| Crystal | Case | Functional | Remark | Final-state (screening) contribution to the Zn 2p3/2 binding energy shift from the substrate line [eV] |
|---|---|---|---|---|
| ZnO(0001) (wurtzite, hydroxylated, 5.6 bridging OH/nm²) | surface Zn atom (bonded to 3 O, and to N of the adsorbate; 1.1 Å below the adsorbate-free surface's top heavy atom) beside the adsorbed product of the step O-H* + Zr(NMe2)4 → O-Zr(NMe2)3* + HNMe2, surface coverage 0.92 nm⁻² | r²SCAN ΔSCF on r²SCAN+rVV10 geometries | its lab check passed, but had no case like this; the slab has an unscreened polarization field; the product may have lower forms | -0.04 |